* amorphous mixed oxide of indium, gallium and zinc in the atomic proportions 1:3:6, Ga atom (bonded to 4 O; 2.46 Å from the defect) at interstitial H (charge +1; as a hydroxyl; nearest metals Zn at 2.3 Å, Ga at 2.5 Å, Ga at 2.6 Å, Zn at 2.7 Å and Ga at 3.1 Å): LAK on r2SCAN geometries (remark: such values missed their lab check; a learned potential made the glass) quadrupole coupling C_Q of ⁷¹Ga -27.1 MHz
* amorphous form of Ga2O3, Ga atom (bonded to 5 O; to 4 O without the defect; 2.31 Å from the defect) at interstitial H (charge +1; as a hydroxyl; nearest metals Ga at 2.3 Å, Ga at 2.6 Å, Ga at 2.7 Å, Ga at 2.7 Å and Ga at 2.9 Å): r²SCAN (remark: such values missed their lab check; a learned potential made the glass; the sign means little, as η is near 1) quadrupole coupling C_Q of ⁷¹Ga 17.1 MHz, field-gradient asymmetry η 0.92
* amorphous In-Ga oxide (In:Ga = 1:5), Ga atom (bonded to 4 O; to 5 O without the defect; 2.58 Å from the defect) at interstitial H (charge -1; as H on metal; nearest metals Ga at 1.5 Å, Ga at 2.6 Å, Ga at 2.7 Å, In at 2.8 Å and Ga at 3.1 Å): r²SCAN (remark: such values missed their lab check; a learned potential made the glass; usually not the lowest form at this charge; includes a lasting rearrangement of the glass) quadrupole coupling C_Q of ⁷¹Ga -14.3 MHz, field-gradient asymmetry η 0.77
* Ga-Zn-O in the amorphous phase (Ga:Zn at. ratio 2:1), Ga atom (bonded to 5 O; 3.54 Å from the defect) at an O vacancy (charge +2; the missing O was bonded to 2 Ga and 1 Zn; nearest metals Ga at 2.1 Å, Zn at 2.1 Å, Ga at 2.5 Å, Zn at 2.8 Å and Ga at 3.1 Å): LAK on r2SCAN geometries (remark: such values missed their lab check; a learned potential made the glass; includes a lasting rearrangement of the glass) quadrupole coupling C_Q of ⁷¹Ga 31.9 MHz
* Ga-Zn-O in the amorphous phase (Ga:Zn at. ratio 1:1), Ga atom (bonded to 4 O; 2.38 Å from the defect) at interstitial H (charge +1; as a hydroxyl; nearest metals Ga at 2.4 Å, Ga at 2.5 Å, Zn at 2.8 Å, Zn at 2.8 Å and Ga at 3.0 Å): r²SCAN (remark: such values missed their lab check; a learned potential made the glass; the sign means little, as η is near 1) quadrupole coupling C_Q of ⁷¹Ga 8.6 MHz, field-gradient asymmetry η 0.98
* In-Ga-O in the amorphous phase (In:Ga at. ratio 1:2), Ga atom (bonded to 4 O; 2.95 Å from the defect) at an O vacancy holding two H (charge +2; as one H on metal and a hydroxyl; the missing O was bonded to 3 Ga; nearest metals Ga at 2.0 Å, Ga at 2.1 Å, Ga at 2.3 Å, Ga at 2.8 Å and Ga at 3.1 Å): r²SCAN (remark: such values missed their lab check; a learned potential made the glass; the sign means little, as η is near 1) quadrupole coupling C_Q of ⁷¹Ga -18.4 MHz, field-gradient asymmetry η 1
* amorphous mixed oxide of indium, gallium and zinc in the atomic proportions 2:3:1, Ga atom (bonded to 4 O; 3.79 Å from the defect) at interstitial H (charge -1; as a hydroxyl; nearest metals Ga at 2.5 Å, In at 2.7 Å, In at 2.8 Å, In at 3.0 Å and Ga at 3.0 Å): HSE06 on r2SCAN geometries (remark: such values missed their lab check; a learned potential made the glass; it may ionize in a larger cell; metals trap two of the electrons, and in HSE06 such forms are almost never as stable as charge +1) quadrupole coupling C_Q of ⁷¹Ga 27.2 MHz
* amorphous mixed oxide of indium, gallium and zinc in the atomic proportions 1:1:2, Ga atom (bonded to 4 O; 3.81 Å from the defect) at an O vacancy holding one H (charge -1; as H on metal; the missing O was bonded to 1 In, 1 Ga and 2 Zn; nearest metals In at 1.7 Å, Zn at 2.1 Å, Zn at 2.2 Å, Ga at 2.6 Å and Ga at 3.5 Å): HSE06 on r2SCAN geometries (remark: such values missed their lab check; a learned potential made the glass; metals trap two of the electrons, and in HSE06 such forms are almost never as stable as charge +1) quadrupole coupling C_Q of ⁷¹Ga 9.0 MHz
* amorphous In-Ga-Zn oxide (In:Ga:Zn = 1:3:2), Ga atom (neighbours O at 1.84, 1.85 and 1.85 Å; H at 1.56 Å; nearest metal Ga at 2.96 Å; 1.56 Å from the defect) at interstitial H (charge -1; as H on metal; nearest metals Ga at 1.6 Å, Zn at 1.8 Å, Ga at 3.1 Å, In at 3.2 Å and Ga at 3.3 Å): LAK on r2SCAN geometries (remark: such values missed their lab check; a learned potential made the glass; usually not the lowest form at this charge; the sign means little, as η is near 1) quadrupole coupling C_Q of ⁷¹Ga 22.1 MHz, field-gradient asymmetry η 0.91
* In-Ga-O in the amorphous phase (In:Ga at. ratio 2:1), Ga atom (bonded to 4 O; 3.63 Å from the defect) at an O vacancy (charge 0; the missing O was bonded to 2 In and 2 Ga; nearest metals In at 1.7 Å, Ga at 1.7 Å, In at 2.1 Å, Ga at 2.9 Å and Ga at 3.6 Å): LAK on r2SCAN geometries (remark: such values missed their lab check; a learned potential made the glass; includes a lasting rearrangement of the glass) quadrupole coupling C_Q of ⁷¹Ga 15.9 MHz
* amorphous mixed oxide of indium, gallium and zinc in the atomic proportions 1:4:1, Ga atom (bonded to 5 O; 2.44 Å from the defect) at an O vacancy holding one H (charge +1; as H on metal; the missing O was bonded to 2 Ga; nearest metals Ga at 1.8 Å, Ga at 2.4 Å, Zn at 2.7 Å, Ga at 2.9 Å and Zn at 3.0 Å): LAK on r2SCAN geometries (remark: such values missed their lab check; a learned potential made the glass) quadrupole coupling C_Q of ⁷¹Ga 29.8 MHz
* amorphous Ga-Zn oxide (Ga:Zn = 5:1), Ga atom (bonded to 4 O at 1.81 to 1.90 Å), defect-free, quenched sample 4: r²SCAN (remark: such values missed their lab check; a learned potential made the glass) quadrupole coupling C_Q of ⁷¹Ga -19.1 MHz, field-gradient asymmetry η 0.44
* amorphous mixed oxide of indium, gallium and zinc in the atomic proportions 3:1:1, Ga atom (bonded to 4 O; to 5 O without the defect; 3.98 Å from the defect) at interstitial H (charge -1; as H on metal; nearest metals Ga at 1.8 Å, In at 1.9 Å, Zn at 3.0 Å, In at 3.4 Å and In at 3.4 Å): HSE06 on r2SCAN geometries (remark: such values missed their lab check; a learned potential made the glass; usually not the lowest form at this charge) quadrupole coupling C_Q of ⁷¹Ga -14.1 MHz
* Ga-Zn-O in the amorphous phase (Ga:Zn at. ratio 1:2), Ga atom (bonded to 5 O at 1.87 to 2.15 Å), defect-free, quenched sample 5: r²SCAN (remark: such values missed their lab check; a learned potential made the glass) quadrupole coupling C_Q of ⁷¹Ga 15.4 MHz, field-gradient asymmetry η 0.69
* amorphous In-Ga-Zn oxide (In:Ga:Zn = 1:1:4), Ga atom (bonded to 4 O at 1.83 to 1.88 Å) (the lower in coupling of 2 such), defect-free, quenched sample 5: HSE06 on r2SCAN geometries (remark: such values missed their lab check; a learned potential made the glass) quadrupole coupling C_Q of ⁷¹Ga 12.9 MHz
* amorphous In-Ga oxide (In:Ga = 1:1), Ga atom (bonded to 4 O at 1.80 to 1.90 Å), defect-free, quenched sample 6: r²SCAN (remark: such values missed their lab check; a learned potential made the glass) quadrupole coupling C_Q of ⁷¹Ga -23.6 MHz, field-gradient asymmetry η 0.41